Calculated properties

r2SCAN with spin–orbit coupling run on LiNbO3-type MgSnO3, holes finished: (S²σ/τ)_max at T = 300 K = 28 ×10¹⁰ W/(m K² s), (S²σ/τ)_max at T = 600 K = 41 ×10¹⁰ W/(m K² s), (S²σ/τ)_max at T = 900 K = 42 ×10¹⁰ W/(m K² s)
r2SCAN+rVV10 and r2SCAN run on Ba2GeTe2Se2 (space group P21/m) finished: Fröhlich coupling constant α for holes = 1.73, hole-polaron binding energy E_b = 27 meV, hole polaron effective mass = 0.72 m0, ⟨ħω_LO⟩ = 15 meV
r2SCAN+rVV10 run on Hg3Se2Cl2 (space group I213), at T = 300 K finished: lattice thermal conductivity κ_L = 0.62 W/mK, monoisotopic lattice thermal conductivity = 0.62 W/mK, lattice thermal conductivity at a crystallite size of 100 nm = 0.48 W/mK, lattice thermal diffusivity α_L = 0.41 mm²/s, isochoric heat capacity Cv = 1.51 MJ/(m³ K), C_v-weighted anharmonic phonon linewidth as % of frequency = 5.7
HSE06 with spin–orbit coupling run on Sr3AlAs3 (space group Cmce), holes finished: (S²σ/τ)_max at T = 300 K = 6.2 ×10¹⁰ W/(m K² s), (S²σ/τ)_max at T = 600 K = 15 ×10¹⁰ W/(m K² s), (S²σ/τ)_max at T = 900 K = 21 ×10¹⁰ W/(m K² s)
r2SCAN run on PtP2O7 (space group P21/c) finished: rms displacement of Pt along the a axis at 298 K = 0.060 Å, rms displacement of Pt along the b axis at 298 K = 0.056 Å, r.m.s. amplitude of thermal vibration of Pt along the c-axis at T = 298 K = 0.053 Å, rms displacement of P along the a axis at 298 K = 0.064 Å, rms displacement of P along the b axis at 298 K = 0.066 Å, r.m.s. amplitude of thermal vibration of P along the c-axis at T = 298 K = 0.065 Å
r2SCAN run on isoferroplatinum (FePt3) (remark: without LO-TO splitting) finished: ω_max(Γ) = 194 cm⁻¹
HSE06 with spin–orbit coupling run on ZnCo2Se4 (space group Fd-3m), holes finished: 300 K Seebeck coefficient when doped to 1e+18 carriers per cubic centimeter = 524 μV/K, 300 K Seebeck coefficient when doped to 1e+19 carriers per cubic centimeter = 327 μV/K, 300 K Seebeck coefficient when doped to 1e+20 carriers per cubic centimeter = 144 μV/K, 300 K Seebeck coefficient when doped to 1e+21 carriers per cubic centimeter = 32 μV/K
r2SCAN run on CuGaF6 (space group R-3), at T = 300 K finished: frequency below which phonons contribute 50% of κ_L = 80 cm⁻¹, frequency below which phonons contribute 90% of κ_L = 180 cm⁻¹